Calculated properties

| Compound | Space group | System | Functional | Remark | Result |
|---|---|---|---|---|---|
| the aqueous conversion of [CrF2(OH)3(H2O)]²⁻ (octahedral, quartet) to [CrF2(OH)3]²⁻ (square pyramidal, quartet) | - | balanced by liquid water | PBE0-D3(BJ)/SMD//B3LYP-D4 with no outer waters | not checked against measurements | standard Gibbs energy change at 25 °C 10.9 kJ/mol |
| gaseous Hf(CH3)2Cp2 | - | 10 Pa in 100 Pa of N2 | unimolecular rate theory on ωB97M-V//PBE0-D3(BJ) | this method missed its lab check on main-group rates; faster routes may be missing | log₁₀ of the overall single-step unimolecular decomposition rate (s⁻¹) at 100 °C -14.4; log₁₀ of the overall single-step unimolecular decomposition rate (s⁻¹) at 200 °C -8.7; log₁₀ of the overall single-step unimolecular decomposition rate (s⁻¹) at 300 °C -5.1; log₁₀ of the overall single-step unimolecular decomposition rate (s⁻¹) at 400 °C -2.4; onset temperature of one-step unimolecular decomposition, criterion k_tot = 0.01 s⁻¹ 420 °C |
| gaseous P(CF3)2⁻ | - | singlet, anion of: bis(trifluoromethyl)phosphorus | ωB97X-D3(BJ) | - | Hirshfeld charge q(P) -0.37 e; Hirshfeld charge on each trifluoromethyl ligand -0.32 e |
| CHCHC(CHC)CHC* → CCHCCHC* + C2H2* on Ni(111) | - | - | optB88-vdW//rev-vdW-DF2 | the same calculation in rev-vdW-DF2 missed its lab check | activation energy (E_a) relative to the adsorbed reactant state 0.92 eV |
| gas-phase dissociative electron attachment e⁻ + SiMe3Br → SiMe3 + Br⁻ | - | - | CCSD(T)//ωB97X-D3(BJ) | not checked against measurements | thermochemical onset at 0 K 1.04 eV |
| gas-phase reaction Cr(CO)5(OH2) → Cr(CO)5 + H2O | - | - | PBE0-D3(BJ) | a structure keeps a stray imaginary mode | d_reactant(Cr-O), leaving ligand 2.221 Å; overall Wiberg-Mayer bond order between the leaving ligand and the rest of the complex 0.19; relaxed force constant of the bond that breaks 73 N/m; QTAIM charge of the leaving ligand in the reactant 0.06 e; electronic dissociation energy with fragments kept at their geometries in the reactant 81 kJ/mol |
| gas-phase dissociative electron attachment e⁻ + NHMe → CH2=NH + H⁻ | - | parent molecule: methylaminyl radical | PBE0-D3(BJ)//ωB97X-D3(BJ) | not checked against measurements | thermochemical onset at 0 K 0.87 eV |
| Si(OH)3-H + CH3CO3H reaction (Si–H oxidation, aqueous) | - | reactants plus 3 explicit H2O, etchant conc. 1 M, multistep oxidative route | LC-ωPBE-D3(BJ)/SMD//B3LYP-D4 | this method missed its lab check; in ωB97M-V/SMD it lies below a neighboring minimum, so is no barrier from that side | free energy of TS1 (Si–O formation with H transfer) relative to the isolated reactants at 25 °C 66.2 kJ/mol |
| amorphous InGaZnO4 generated with a cooling rate of 270 K/ps | - | 12 non-hydroxyl O atoms (those within 4 Å of the defect) at interstitial H (charge -1; as a hydroxyl; nearest metals Zn at 2.6 Å, In at 2.6 Å, In at 2.7 Å, Ga at 3.0 Å and In at 3.4 Å) | r²SCAN | not checked against measurements; a learned potential made the glass; metals trap two of the electrons, and in HSE06 such forms are almost never as stable as charge +1; without the cell's charged background, about 0.2 eV higher per unit of positive charge | initial-state ⟨E_B(defect) − E_B(no defect)⟩ for the O 1s level of the same atoms -0.04 eV |
| homogeneous gas reaction TaI5 + H → TaI4 + HI (abstraction by H) | - | - | CCSD(T)//ωB97X-D3(BJ) | the same calculation in ωB97M-V missed its lab check on transition metals' reaction enthalpies; strong spin-orbit coupling is left out | ΔH_r(T = 298 K) -112.3 kJ/mol |
| the reaction CH3CH2OH* → CH2CH2OH* + H* on Ir(111) precovered with 11.6 F per nm² | - | 1.03 nm² cell | harmonic transition-state theory on RPBE//rev-vdW-DF2 | any barrier to entering the layer is left out | log10 γ (reaction probability per gas-phase collision with the surface, no blocking by the layer, 300 °C) -4.2 |
| amorphous In-Zn-O with In:Zn = 1:1 | - | O atom (bonded to 1 In and 3 Zn; 3.57 Å from the defect) at interstitial H (charge +1; as a hydroxyl; nearest metals Zn at 2.3 Å, Zn at 2.5 Å, In at 2.6 Å, Zn at 2.9 Å and In at 2.9 Å) | LAK on r2SCAN geometries | such values missed their lab check; a learned potential made the glass; the sign means little, as η is near 1 | ¹⁷O QCC (C_Q) -1.47 MHz |
| the gas-phase ion-pair formation e⁻ + Ti(NEtMe)3 → Ti(NEtMe)2⁺ (rearranged) + NEtMe⁻ + e⁻ | - | - | B2GP-PLYP-D3(BJ)//ωB97X-D3(BJ) | not checked against measurements | thermochemical onset at 0 K 8.20 eV |
| polar orthorhombic (Pca21) Hf0.5Zr0.5O2 with Ga on 12.5% of the cation sites and compensating vacancies on 3.12% of the O sites | - | (001) film at -2% biaxial strain, one quasi-random Hf14Zr14Ga4O62 cell | r2SCAN+rVV10 | not checked against measurements | unit-cell edge length a 5.146 Å; lattice constant b 4.915 Å; cell length c 5.125 Å |
| gas-phase reaction BCl(NH2)2 → BCl(NH2) + NH2 | - | - | a collision-limit estimate on ωB97M-V//PBE0-D3(BJ) | not checked against measurements | log10 of an upper bound on the high-pressure rate constant in s⁻¹ at 200 °C -41.4; log10 of an upper bound on the high-pressure rate constant in s⁻¹ at 300 °C -30.9; log10 of an upper bound on the high-pressure rate constant in s⁻¹ at 400 °C -23.6 |
| amorphous 4:1:1 indium-gallium-zinc oxide | - | Ga atom (bonded to 5 O; 3.94 Å from the defect) at an O vacancy holding two H (charge +2; as one H on metal and a hydroxyl; the missing O was bonded to 2 In, 1 Ga and 1 Zn; nearest metals In at 1.6 Å, Ga at 2.4 Å, In at 2.5 Å, Zn at 2.8 Å and In at 3.7 Å) | r²SCAN | not checked against measurements; a learned potential made the glass; without the cell's charged background, about 0.2 eV higher per unit of positive charge; with the core hole its sign may differ | Ga 1s BE shift (initial state only) vs. mean Ga BE of the defect-free film -0.10 eV; initial-state Ga 1s core-level binding energy shift relative to the same atom in the defect-free structure -0.03 eV |
| anatase TiO2 | I41/amd | Cu migration by the interstitial mechanism, path: the lowest for long-range travel, charge +2 | r²SCAN | not checked against measurements | migration energy barrier 0.92 eV; activation volume for migration (positive when the barrier increases with pressure) 1.3 Å³ |
| Al3Ru2 | No. 139 | neutral Al vacancy (V_Al), most stable Al vacancy, Al chemical potential set to that of the pure element | PBEsol on rescaled r2SCAN geometries | not checked against measurements | E_f 3.15 eV |
| methylated amorphous SiO2 with 2.8 Si-CH3/nm² and 1.4 OH/nm² (model of SiOCH) | - | reaction C5H9O2* + H2 → tBuCOOH + H* at a full inhibitor layer of pivalic acid (bound by tBuCOOH + OH* → C5H9O2* + H2O; 0.7 per nm²), supercell area of 1.45 nm² | HSE06-D3(BJ)//r2SCAN+rVV10 | r2SCAN+rVV10 missed its lab check on layers' densities and losses; one patch of a glass that a learned potential made; the slab may have a lower form | ΔE‡ (from the adsorbed state) 1.76 eV; transition-state level, with the zero of energy at the separated reactants 1.65 eV; reaction energy from the separated reactants to the adsorbed products 0.70 eV; reaction energy from the separated reactants to the separated products 1.12 eV; desorption energy E_des of the gas-phase product 0.41 eV |
| wurtzite GaN with Dy on 25% of the cation sites | - | stress-free, one quasi-random Ga36Dy12N48 cell, lowest unconstrained path found for polarization reversal in 48 formula units | HSE06 on r2SCAN+rVV10 geometries | not checked against measurements | energy barrier for polarization reversal 79.6 meV per formula unit |
| TiCl4 on clean MgO(100) | - | coverage 0.71 × 10¹⁴ cm⁻², molecular state | r2SCAN+rVV10 | a bond of the surface opens | shortest bond from adsorbate Cl to surface Mg 2.65 Å; shortest bond from adsorbate Ti to surface O 1.77 Å; largest-magnitude change in Ti-Cl bond length on adsorption (signed) 0.145 Å |
| polar orthorhombic (Pca21) HfO2 with Ce on 37.5% of the cation sites | - | stress-free, one quasi-random Hf20Ce12O64 cell | HSE06 | not checked against measurements; the polar phase is strongly distorted | unit-cell edge length a 5.352 Å; lattice constant b 5.193 Å; cell length c 5.214 Å |
| aqueous-phase rupture of the Si–Ge linkage in Si(GeH3)(OH)2-GeH3, a cluster mimicking SiGe, by HF2⁻ in the presence of NH4⁺ | - | microsolvated by 3 additional H2O, c(preassociated etchant) = 1 mol/L, associative path | PBE0-D3(BJ)/SMD//B3LYP-D4 | this method missed its lab check | complexation free energy at 25 °C (reactant complex minus separated reactants) 8.0 kJ/mol; Gibbs free energy of the first transition state (Si-F bond formation) relative to the separated reactants at 25 °C 45.5 kJ/mol; G(first intermediate, adduct) − G(separated reactants) at 25 °C 35.6 kJ/mol; ΔG‡(TS2) with respect to the separated reactants for Si–Ge bond scission at 25 °C 43.0 kJ/mol; G_rel of intermediate 2 after bond scission and attachment of a new group to the center (25 °C, reference: separated reactants) 27.9 kJ/mol; relative free energy of TS3 (3 H transfers, 25 °C, isolated reactants = 0) 26.9 kJ/mol |
| amorphous 10:1:1 indium-gallium-zinc oxide | - | O atom (bonded to 4 In; 3.13 Å from the defect) at an O vacancy holding one H (charge +1; as H on metal; the missing O was bonded to 4 In; nearest metals In at 2.2 Å, In at 2.2 Å, In at 2.3 Å, In at 2.3 Å and In at 3.4 Å) | r²SCAN | not checked against measurements; a learned potential made the glass; without the cell's charged background, about 0.2 eV higher per unit of positive charge; with the core hole its sign may differ | O 1s BE shift (initial state only) vs. mean O BE of the defect-free film 0.50 eV; initial-state O 1s core-level binding energy shift relative to the same atom in the defect-free structure 0.11 eV |